DFT results

Calculations on N3OTaY2 (Immm, orthorhombic) with LDA (remark: doubtful: it includes the strain energy of another functional's geometry) yield a formation energy of -2.05 eV atom⁻¹.